CsFeSiO4 in Pmc2_1, temperature: 300; Boltzmann equation in PET-OMat, on a structure that the potential relaxed and DFT didn't (remark: without scattering by spins); κ_ph,b (300 K, MLIP + BTE): 0.97 W/m-K; κ_ph ∥ c (300 K, BTE, ML potential): 2.46 W/m-K